Calculated properties

A-La2O3, N substitutional on O complexed with a Zr substitutional on La (N_O–Zr_La), charge +1, spin 1/2, on the O site with 6 La at a mean 2.73 Å, about C1 symmetry by PBEsol on HSE06 geometries (remark: this charge is never the stable one) -> net unpaired spin on all lanthanum atoms combined 0.06 electrons, net unpaired spin on all nitrogen atoms combined 0.78 electrons, net unpaired spin on all oxygen atoms combined 0.18 electrons, net unpaired spin on all zirconium atoms combined -0.01 electrons
monoclinic ZrO2 in P2_1/c, La substitutional on Zr complexed with a Si substitutional on Zr (La_Zr–Si_Zr), charge 0, spin 1/2, about C1 symmetry by DD-PBE0 on HSE06 geometries (remark: a lower, rearranged state exists) -> net unpaired spin on all lanthanum atoms combined 0.01 electrons, net unpaired spin on all oxygen atoms combined 1.02 electrons, net unpaired spin on all silicon atoms combined 0.00 electrons, net unpaired spin on all zirconium atoms combined -0.02 electrons